Computed values

With optPBE-vdW, we obtain for ordered Mg0.75Cd0.25O (Imm2, no. 44) a me* of 0.30 m_e. Calculations on MgSr4Se5 (R-3m, no. 166) with hybrid DFT (HSE06) yield a me* of 0.41 m_e. With DFT-LDA, we obtain for Be2Br3I (Cm) a me* of 0.52 m_e. With GLLB-SC, we obtain for BeZnHgTe3 (Cc) a me* of 0.11 m_e. With r2SCAN+D3(BJ), we obtain for YSc3S6 (Cm) (remark: doubtful) a me* of 0.66 m_e. With DFT (PBEsol), we obtain for InLiNa2Br2Cl4 (P1, no. 1) a me* of 0.70 m_e. Calculations on InPS2Se2 (P1, no. 1) with DFT (PBEsol) (remark: doubtful: two programs disagree under PBEsol) yield a me* of 1.14 m_e. With DFT (PBEsol), we obtain for Rb2Na2HfS4 (C222) a me* of 0.49 m_e.